Calculated properties

HfTiS4 in C2/m, holes / r2SCAN + SOC (remark: The undoped crystal's own electrons and holes change the coefficient by 10 μV/K or more up to 10¹⁸ per cm³ at 600 K and up to 10¹⁹ at 900 K, and the second set's often at heavier doping and lower temperature too. Those values hang on the gap, and on giving electrons and holes the same relaxation time. r2SCAN usually makes a gap too narrow. HSE06 gives these bands a gap of 1.09 eV) / Seebeck coefficient at 900 K (doping 1e+18 per cm³): 97 μV/K / Seebeck coefficient at 900 K (doping 1e+19 per cm³): 232 μV/K / Seebeck coefficient at 900 K (doping 1e+20 per cm³): 305 μV/K / Seebeck coefficient at 900 K (doping 1e+21 per cm³): 134 μV/K
TlHP$_2$O$_7$ in P2$_1$/c, #14, free holes / HSE06 + SOC (remark: The holes are so heavy that they may hop rather than move in bands, which the calculation assumes) / highest power factor over relaxation time (300 K): 11 ×10¹⁰ W/(m K² s) / highest power factor over relaxation time (600 K): 12 ×10¹⁰ W/(m K² s) / highest power factor over relaxation time (900 K): 12 ×10¹⁰ W/(m K² s)
Zn2TiON2 in Cmc21 / r2SCAN (remark: signs depend on the cell's orientation) / piezoelectric strain coefficient (d15): -1.3 pC/N / piezoelectric strain coefficient (d24): -10.3 pC/N / piezoelectric strain coefficient (d31): 1.9 pC/N / piezoelectric strain coefficient (d32): -5.1 pC/N / piezoelectric strain coefficient (d33): 5.8 pC/N
GaAlSb$_2$ in R3m, #160, free holes / r2SCAN + SOC (remark: The undoped crystal's own electrons and holes change the coefficient by 10 μV/K or more up to 10¹⁸ per cm³ at 600 K and up to 10¹⁹ at 900 K, and the second set's often at heavier doping and lower temperature too. Those values hang on the gap, and on giving electrons and holes the same relaxation time. r2SCAN usually makes a gap too narrow. HSE06 gives these bands a gap of 0.81 eV) / highest power factor over relaxation time (with a coefficient of at least 100 microvolt per K, 600 K): 15 ×10¹⁰ W/(m K² s) / highest power factor over relaxation time (with a coefficient of at least 100 microvolt per K, 900 K): 33 ×10¹⁰ W/(m K² s)
yttrium vanadate in I4$_1$/amd, #141, free holes / PBEsol on HSE06 bands (remark: At their thermal speed the carriers would travel less than 0.5 nm between collisions, so transport in bands, which the calculation assumes, doesn't hold) / drift mobility at 300 K: 2.8 cm²/(V s) / weighted mobility at 300 K: 40 cm²/(V s) / diffusion coefficient at 300 K: 0.072 cm²/s / momentum relaxation time at 300 K: 6.3 fs / acoustic branches share of resistance to nearest 5 percent: 5 / conductivity mass at 300 K: 3.9 m_e
LaPd in Cmcm, #63 / r2SCAN / superconducting temperature at other mu star (0.10): 0.73 K / superconducting temperature at other mu star (0.16): 0.17 K
Mg$_3$TeSe$_2$ in Cc, #9 / r2SCAN and r2SCAN+rVV10 / largest Pockels coefficient: 0.54 pm/V / largest n3r: 5.28 pm/V / largest n3r over the permittivity along the field: 0.76 pm/V
C$_4$H$_8$Li$_2$O$_8$ in P$\bar{1}$, #2 / r2SCAN+rVV10 / rms displacement along one axis at 0 K (Li): 0.086 Å / rms displacement along one axis at 0 K (H): 0.129 Å / rms displacement along one axis at 0 K (C): 0.057 Å / rms displacement along one axis at 0 K (O): 0.070 Å